Computed values

Calculations on In3Ga3P2As4 (space group C222) with HSE06 yield a calculated Eg of 1.0 eV.

Calculations on the (001) ε-InAu₃ surface (15.4 Å film) with r2SCAN+SOC yield a DOS within ~0.2 eV of EF of 0.291 states/eV per atom.

Calculations on the (112̄0) InSc₂Se surface (space group P6₃/mmc) (3.6 Å film) with HSE06 yield a WF of 3.7 eV.

Calculations on a (001) film of Ni2AuCu8 (about 11 Å thick (on the ordered crystal's own axes), with Ag for the outermost Cu) with HSE06 yield a DOS within ~0.2 eV of EF of 0.273 states/eV per atom.